Formula; Symmetry; Method; Mean distance from Ir to its 8 nearest neighbours [Å]
CoNiIrSi6; No. 44; r2SCAN; 2.441
RuCoIr2Si8; No. 65; PBEsol; 2.462
IrRu3Rh6Ni2Al12; No. 42; PBE; 2.603